Simulation summary

| Compound | Space group | Case | Method | Root-mean-square displacement of Na along one axis at 298 K by PBEsol [Å] |
|---|---|---|---|---|
| K3NaO2 | Ibam | element: Na | PBEsol, harmonic | 0.164 |